- bare Cu(111) surface, reaction SiMe3(OMe) → SiMe3* + OMe* (SiMe3(OMe) = methoxytrimethylsilane), 0.88 nm² cell: rev-vdW-DF2//r2SCAN+rVV10 (remark: not checked against measurements) ΔE_r for forming the adsorbed products from the non-interacting reactants 0.22 eV
- S-substitutional Cl in freestanding ML 1T-ZrS2: DFT-HSE06 (remark: depends on the cell's size; a lower bound, as the guest's own compounds aren't counted; not checked against measurements) formation energy of the neutral defect under Zr-rich conditions, with μ_Cl referenced to Cl2 gas -2.76 eV, formation energy of the neutral defect under S-rich conditions, with μ_Cl referenced to Cl2 gas -0.12 eV